DFT results

Calculations on M-type yttrium tantalate with r2SCAN meta-GGA yield an energy relative to the P-4m2 structure of -233.2 meV/atom.

With GGA-PBE, we obtain for the hafnium tin oxide HfSnO4 (P21/c) an energy relative to the P-4m2 structure of -61.78 meV/atom.